Compound  Space group  System  Method  Remark  Result  measured
Na4PdAu3Pb4  C222, #21  -  GGA-PBEsol  -  density of electronic states g(E) within roughly 0.4 eV on either side of the Fermi level 0.311 states/eV per atom; enthalpy of mixing ΔH_mix from the Fmmm end members NaAuPb and NaPdPb -7.066 meV atom⁻¹  -
ordered Sc0.8In0.2N  R-3m, #166  O_N defect (site 3 of 3), with 6.67% oxygen  GGA-PBE  -  unit-cell parameter a 3.223 Å; lattice parameter c 39.24 Å; average distance from the dopant site to its 6 nearest neighbors 2.308 Å; ΔV/V (per-atom volumes) -0.269 %  -
SnSiGe4N8  C2/m, #12  -  GGA-PBEsol  -  incompressibility 227 GPa  -
cubic SnTe  -  (110) surface plane, 6.8 Å thick film  GGA-PBE  -  work function Φ 4.41 eV  SnTe (cubic, Fm-3m): work function = 5.4 eV (298 K)
InGa2P3  Imm2, #44  (010) surface plane, 5.9 Å thick film  GGA-PBEsol  -  EA 5.19 eV  -
PbSbAsO6  P312  (11-20) surface, 10.3 Å film  GGA-PBEsol  -  surface energy per unit area 0.88 J/m²  -
CrBr3  -  nanosheet  WC  -  maximum local spin moment 2.831 Bohr magnetons  -
2H-WS2  P63/mmc, #194  neutral V_S defect, in-plane strain: +2% biaxial, plane: (0001), cell size: 24 atoms, μ_W at the W-rich limit  GGA-PBE  doubtful: it includes the strain energy of another functional's geometry  E_f 1.95 eV  -
In3AlAs2PSb  Amm2  -  r²SCAN  -  unit-cell parameter a 4.297 Å; b lattice parameter 8.565 Å; lattice parameter c 12.14 Å; calculated density 5.009 g cm⁻³; mean nearest-neighbour distance 2.536 Å; average distance between P and its 4 nearest neighbours 2.576 Å  -
V2CB  P4/mmm, #123  (110) surface plane, 6.3 Å thick film  DFT-LDA  -  density of electronic states g(E) within roughly 0.2 eV on either side of the Fermi level 0.283 states/eV per atom  -
CoIrNi6Ge4Si4  Pm, #6  -  GGA-PBE  -  atomic volume 13.2 Å3/atom  -
RuNi  C2/m, #12  (100) surface plane, 4.2 Å thick film  DFT-LDA  -  mean nearest-neighbour distance 2.476 Å; geometric slab thickness excluding atomic radii 2.046 Å; min. internuclear distance 2.450 Å  -
HfZrTi2O8  Pm, #6  Nb_Ti defect (site 2 of 2), 1 out of 4  GGA-PBEsol  -  unit-cell parameter a 6.239 Å; b lattice parameter 3.912 Å; lattice parameter c 9.294 Å; average distance from the dopant site to its 5 nearest neighbors 1.946 Å; ΔV/V (per-atom volumes) 1.716 %  -
Ga5AlP3As3  P1, #1  neutral Al_P defect (site 3 of 3), supercell size: 36 atoms  GGA-PBEsol  doubtful  total magnetization of the cell 0.153 Bohr magnetons; maximum local spin moment 0.014 Bohr magnetons  -
Pb3SiSn4  Cm, #8  -  GGA-PBEsol  -  average distance between Si and its 4 nearest neighbours 2.705 Å; average distance between Pb and its 4 nearest neighbours 2.851 Å  -
α-cristobalite SiO2  P41212, #92  (001) surface plane, 12.4 Å thick film  GGA-PBE  -  ionization potential (IP) 8.10 eV  SiO2 (amorphous): ionisation energy = 9.4 eV
YGaO3  R3c, #161  -  GGA-PBE  -  directional harmonic mean hole mass ⟨1/m_h*⟩⁻¹ 2.785 m₀; arithmetic mean of the Voigt and Reuss shear moduli 63.21 GPa; VRH Young's modulus 163.1 GPa; frequency of the highest optical mode at Γ in the computed cell 629.3 cm^-1; enthalpy of mixing ΔH_mix from the R-3c end members Y2O3 and Ga2O3 15.65 meV atom⁻¹; VRH Poisson's ratio 0.290  -
2H-SiC  P63mc, #186  As_C defect, +1.5% biaxial strain in the (0001) plane, 1/18 doping  r²SCAN  doubtful: it includes the strain energy of another functional's geometry  substitution energy 4.37 eV  -
ReSTe  I-4m2, #119  neutral H_i defect, relative to the pure elements, supercell of 24 atoms  GGA-PBEsol  -  E_f 1.25 eV  -
ordered Hf0.75Ti0.25C  Cmmm, #65  neutral Hf_Ti defect, relative to the pure elements, supercell of 32 atoms  GGA-PBE  -  E_f -0.44 eV  -
TaSiC2  P3m1, #156  -  optB88-vdW  -  density of electronic states g(E) within roughly 0.4 eV on either side of the Fermi level 0.246 states/eV per atom  -
Zn2PbGeO4  -  nanosheet  MACE-MPA-0 (machine-learned potential)  doubtful: the cell and its end members may not have kept one structure  mixing energy relative to isostructural ZnPbO2 and ZnGeO2 sheets -39.38 meV atom⁻¹  -
InP  P63/mmc, #194  (10-10) surface plane, 13.4 Å thick film  GGA-PBE  -  work function Φ 5.28 eV  InP (zincblende, F-43m): work function = 4.7 eV (300 K)
PtS2  P-3m1, #164  nanosheet, number of layers: 2  GGA-PBE  -  EA 4.54 eV  -